Computed values

Compound & Symmetry & Case & Functional & min. optical phonon freq. at Γ (imag. as negative) [cm⁻¹] \\
\hline
TiHf$_{2}$Se$_{3}$Te$_{3}$ & P3m1, No. 156 & at 2 gigapascals & r2SCAN+D3(BJ) & 23.63 \\